Computed values

B6P5N in P31m | GGA-PBEsol | hole mass (harmonic mean over directions): 0.384 m_e | shear modulus (Hill average): 177.1 GPa | Young's modulus (Hill average): 405.5 GPa | highest zone-centre vibration of the computed cell: 870.4 cm⁻¹ | energy of mixing from BN and BP in the P63mc structure: 167.8 meV/atom | Poisson's ratio (Hill average): 0.145
CsCl-type RuSi, (110) facet, 8.2 Å thick film | GGA-PBEsol | surface energy: 1.94 J/m²
Y2ClF in R3m | PET-MAD-S 1.6 (machine-learned potential) | shear modulus (Hill average): 26.28 GPa | Young's modulus (Hill average): 67.69 GPa | elastic constant C11: 97.06 GPa | elastic constant C12: 41.05 GPa | elastic constant C13: 30.56 GPa | elastic constant C33: 82.93 GPa
TaMoS4 in P-6m2, biaxially strained by -1.2% in the (0001) plane | PBE+D3(BJ) | lattice constant a: 3.188 Å | lattice constant c: 12.04 Å
InCu3O2 in P2 | GGA-PBE | lattice constant b: 4.385 Å | lattice constant c: 9.647 Å | density: 5.781 g/cm³ | mean distance to the nearest neighbour: 1.947 Å | β of the conventional cell: 102.0 ° | shortest distance between two atoms: 1.842 Å
ScIn2GaO6 in R3 | r²SCAN | density: 6.220 g/cm³ | mean distance to the nearest neighbour: 2.045 Å | lattice constant a: 5.352 Å | lattice constant c: 14.21 Å | mean distance from In to its 6 nearest neighbours: 2.191 Å | mean distance from Ga to its 6 nearest neighbours: 2.029 Å
ZnSiN2 in P3m1, indium substitutional on zinc, sublattice concentration 1/9 | HSE (remark: doubtful) | net spin moment of the cell: 0.000 μB | largest spin moment on one atom: 0.000 μB
SnPtS2Se2 in P3m1, neutral Se-on-Sn antisite, 24-atom cell, from the pure elements | optB88-vdW (remark: doubtful: it includes the strain energy of another functional's geometry) | formation energy: 2.06 eV